When substitutional P on the O site in ordered Hf0.5Zr0.5O2 in P-1 (ordered alloy, Wyckoff 2i, site environment 1 Hf + 2 Zr + 1 O, d_avg = 2.20 Å) is calculated with DD-RSH-CAM, the nearest-neighbor P-O distance (charge state +7) is 1.51 angstrom and the displacement of P from the lattice site in charge state +7 is 2.17 angstrom.